- aluminum oxide [C2/m, #12]: r2SCAN meta-GGA mass per unit volume 3.15 g/cc, decomposition energy (negative if stable) 57 meV per atom, cohesive energy per atom 6.39 eV/atom [experiment: Al2O3 (phase not stated): density = 3.9 g/cm³ (alumina), cohesive energy = 6.39 eV per atom]
- TiW$_3$Re$_2$ [P-3m1, #164]: r2SCAN meta-GGA average interband ε$_2$ from 800 to 2500 nm 57.4, mean absorption cross section per unit volume of a small sphere in water at wavelengths from 700 to 1350 nm 3.7 μm² per μm³, mean absorption cross section per unit volume of a small sphere in water at wavelengths from 400 to 700 nm 10.2 μm² per μm³
- BaMgHgSb$_2$ [Pnma, #62]: HSE06+D3 theoretical smallest direct band-gap energy E$_g$,dir 0.56 eV, mass per unit volume 6.76 g/cc, decomposition energy (negative if stable) 38 meV per atom
- BP$_4$O$_7$N$_3$ [Cc, #9]: r2SCAN meta-GGA bulk modulus B 60 GPa
- FeRu3Si6 [Pbcn]: r2SCAN meta-GGA bulk modulus B 213 GPa
- Ga$_5$Si$_2$As$_5$Se$_4$ [C2, #5]: r²SCAN+rVV10 ΔE$_f$ -0.41 eV/atom
- CsBi(CO$_3$)$_2$ [P2$_1$, #4]: HSE06 hybrid DFT HSE06 I$_{IR}$ of the most intense line 2247 km/mol per formula unit, volume-normalized sum of all IR mode intensities calculated with HSE06 40.59 km/mol per Å³, fraction of the total IR intensity in the strongest line (HSE06) 29 %
- Hf$_2$TiInB$_4$ [P-6m2, #187]: DFT (PBEsol) modulus of elasticity in shear 142 GPa, tensile modulus 339 GPa